DFT results

An O atom (bonded to 3 Al at 1.75 to 1.80 Å; 2.6 Å from the defect's centre; 4.3 Å into the amorphous Al2O3 from the electrode's outer plane) at interstitial F (2.0 Å into the amorphous Al2O3 from the electrode's outer plane) in a stack of amorphous Al2O3 between TaN(001) electrodes with 4.8 more O per nm² was studied in r²SCAN ΔSCF (remark: atoms' shifts narrowly missed their lab check; one small model of the interface; the stack has a lower, rebuilt form), where its ΔEB(O 1s) relative to the same atom in the defect-free system equals 0.34 eV.
Within HSE06 ΔSCF on r²SCAN geometries, an O atom (neighbours In at 2.08 Å (which has 5 O), In at 2.08 Å (6 O), Zn at 2.15 Å (5 O), In at 2.50 Å (5 O); 3.76 Å from the defect) at an O vacancy (charge 0; the missing O was bonded to 3 In and 1 Ga; nearest metals In at 1.7 Å, In at 2.3 Å, Ga at 2.5 Å, Ga at 2.8 Å and In at 2.8 Å) in amorphous In-Ga-Zn oxide (In:Ga:Zn = 2:3:1) (remark: not checked against measurements; a learned potential made the glass) is found to have an O 1s BE shift vs. mean O BE of the defect-free film of -0.96 eV.
An O atom (bonded to 3 Hf at 2.02 to 2.07 Å; 5.0 Å from the defect's centre; 4.8 Å into the amorphous HfO2 from the other interface) at an O vacancy (charge 0; 4.2 Å into the amorphous HfO2 from the interface) in a stack of monolayer WS2 capped with amorphous HfO2 was studied in HSE06 ΔSCF on HSE06+D3(BJ) geometries (remark: atoms' shifts narrowly missed their lab check; one small model of the interface), where its O 1s core-electron binding energy shift (ΔCEBE), zeroed at the interior average of the amorphous HfO2 film without the defect equals 0.28 eV.
Within HSE06 ΔSCF on r²SCAN geometries, an O atom (of a hydroxyl; neighbours In at 2.26 Å (which has 6 O), In at 2.37 Å (6 O), In at 2.39 Å (5 O); H at 0.973 Å; 0.97 Å from the defect) at interstitial H (charge -1; as a hydroxyl; nearest metals Zn at 2.6 Å, In at 2.7 Å, Ga at 2.8 Å, In at 2.9 Å and In at 2.9 Å) in amorphous In-Ga-Zn oxide (In:Ga:Zn = 5:1:6) (remark: a learned potential made the glass; it may ionize in a larger cell; metals trap two of the electrons, and in HSE06 such forms are almost never as stable as charge +1; without the cell's charged background, about 0.2 eV higher per unit of positive charge) is found to have an O 1s BE shift vs. mean O BE of the defect-free film of 0.80 eV.
An O atom (neighbours Ga at 1.85 Å (which has 4 O), Ga at 1.95 Å (5 O), In at 2.10 Å (5 O); 2.66 Å from the defect) at an O vacancy (charge 0; the missing O was bonded to 3 In and 1 Ga; nearest metals Ga at 1.6 Å, In at 1.8 Å, In at 2.6 Å, In at 2.7 Å and Ga at 3.2 Å) in amorphous InGaZnO_x (In/Ga/Zn molar ratio 1/4/1) was studied in r²SCAN ΔSCF (remark: not checked against measurements; a learned potential made the glass), where its O 1s BE shift vs. mean O BE of the defect-free film equals 0.11 eV.
Within HSE06 ΔSCF on r²SCAN geometries, an O atom (neighbours In at 2.04 Å (which has 5 O), In at 2.07 Å (5 O), In at 2.28 Å (7 O); 3.88 Å from the defect) at an O vacancy with one H 2.9 Å away (charge -1; as H on metal; the missing O was bonded to 1 In, 1 Ga and 2 Zn; the metals nearest to the vacant site are Ga at 1.7 Å, In at 1.9 Å, Zn at 2.2 Å, Zn at 2.3 Å and In at 3.6 Å) in amorphous InGaZnO_x (In/Ga/Zn molar ratio 3/2/1) (remark: not checked against measurements; a learned potential made the glass; it may ionize in a larger cell; metals trap two of the electrons, and in HSE06 such forms are almost never as stable as charge +1; without the cell's charged background, about 0.2 eV higher per unit of positive charge) is found to have an O 1s BE shift vs. mean O BE of the defect-free film of -0.84 eV.
Within PBEsol ΔSCF on r²SCAN geometries, a defect pair of an indium-on-tin substitution and a fluorine-on-oxygen substitution in tetragonal SnO (charge 0, atom: O with 3 Sn at 2.16 to 2.23 Å, 1 In at 2.41 Å and 1 F at 2.70 Å, 2.4 Å from the defect) (remark: such values missed their lab check) is found to have an O 1s core-level shift (CLS) referenced to the ideal bulk crystal of -0.19 eV.
Within r²SCAN ΔSCF, a defect pair of a strontium-on-hafnium substitution and a gallium-on-hafnium substitution in ordered Hf0.5Zr0.5O2 (Pc) (polar orthorhombic phase, Hf and Zr in alternate (001) planes, charge -3, atom: O with 1 Ga at 1.89 Å, 1 Zr at 2.00 Å and 1 Sr at 2.35 Å, 1.9 Å from the defect) (remark: such values missed their lab check) is found to have a ΔEB(O 1s) relative to the same site in the perfect lattice of -0.80 eV, an O 1s XPS chemical shift vs. the mean of all oxygen sites in the defect-free crystal of -1.02 eV, an initial-state term of ΔEB(O 1s) (defective minus perfect crystal, same site) of -0.75 eV and a ΔEB(O 1s) due to final-state effects (vs. the same site in the pristine host) of -0.05 eV.